According to r²SCAN, with a core hole, PtGaSi (space group No. 216) (element: Pt) has a mean Pt 4f7/2 core-level binding energy from core-hole calculations of 72.62 eV and a maximum Pt 4f7/2 BE difference between sites of 0.00 eV.
According to r²SCAN, with a core hole, BaPt<sub>2</sub>Bi<sub>2</sub> (space group No. 129) (element: Pt) has a mean Pt 4f7/2 core-level binding energy from core-hole calculations of 71.27 eV and a maximum Pt 4f7/2 BE difference between sites of 0.37 eV.
According to r²SCAN, with a core hole, half-Heusler ScPtBi (element: Pt) has a mean Pt 4f7/2 core-level binding energy from core-hole calculations of 72.42 eV and a maximum Pt 4f7/2 BE difference between sites of 0.00 eV.
According to r²SCAN, with a core hole, Pt<sub>2</sub>AuBi<sub>2</sub>Te<sub>2</sub> (space group No. 160) (element: Pt) has a mean Pt 4f7/2 core-level binding energy from core-hole calculations of 71.89 eV and a maximum Pt 4f7/2 BE difference between sites of 0.80 eV.